Computed values

PtCr2O8 in P-3 by r2SCAN+rVV10 -> modulus of elasticity in shear 26 GPa, Young's modulus of elasticity 61 GPa
ZrGa in I4_1/amd by r²SCAN -> modulus of elasticity in shear 83 GPa, Young's modulus of elasticity 202 GPa
Ba3YRu2O9 in P63/mmc by r²SCAN -> modulus of elasticity in shear 56 GPa, Young's modulus of elasticity 147 GPa
Zr3GeN in Cmcm by r²SCAN -> modulus of elasticity in shear 98 GPa, Young's modulus of elasticity 245 GPa